DFT (r2SCAN) predicts that the strontium platinum silicide SrPt4Si12 [No. 204] has a principal EFG component V_zz at the Pt site of 7.62 ×10²¹ V/m² and an electric field gradient asymmetry η at the platinum nucleus of 0.00.